Task: estimate the r2SCANh result for Ge(B) in Li2B2S5 [Cmcm] (1 out of 8).
Answer: calculated largest gap near EF 1.437 eV, calculated E_LUMO − E_HOMO 1.437 eV, total spin moment per cell 1 Bohr magnetons and largest on-site spin moment 0.259 Bohr magnetons

Task: estimate the DFT-r2SCAN result for Sr2CdPAs [Cmc21].
Answer: E_f -1.1 eV/atom

Task: estimate the DFT-PBEsol result for Os(Ru) in La3Ru [Pnma] (1 out of 8).
Answer: substitution energy E_sub 0.4 eV

Task: estimate the DFT-PBEsol result for Ni6Co8AlRu [I4/mmm].
Answer: mean atomic volume 11 Å³/atom

Task: estimate the DFT-r2SCAN result for a thin (010)-oriented layer of TaIr2 (~12 Å thick, outermost Ir replaced by Co).
Answer: calculated band gap 0.0 eV

Task: estimate the HISS result for TaAu5 [C2/m].
Answer: DOS within ~0.2 eV of EF 0.364 states/eV per atom

Q: What does DFT-PBEsol give for Hf3ZrFe4Cu2 [P1]?
A: The mean atomic volume is 15 Å³/atom.

Q: What does DFT-HSE06 give for neutral P(Cu) in LaCu4AsP2 [P4/nmm] (vs. pure elements, 32 atoms/cell) (remark: doubtful: it includes the strain energy of another functional's geometry)?
A: The formation energy E_f is 2.5 eV.

Task: estimate the DFT-r2SCAN result for MgSnC2O6 [R-3].
Answer: a-axis length 4.903 Å and c-axis length 16.44 Å

Task: estimate the rMS-RPBEl result for W(Ta) in MgTaRh2 [P4/mmm] (1 out of 8).
Answer: DOS within ~0.4 eV of EF 0.534 states/eV per atom

Q: What does DFT-r2SCAN give for the (11-20) surface plane of Ga4AlP5 [R3m] (5.8 Å slab)?
A: The surface energy per unit area is 1.0 J m-2.

Q: What does WC give for In2AlGaSe4 [P1] (remark: doubtful: it includes the strain energy of another functional's geometry)?
A: The E_f is -0.6 eV/atom.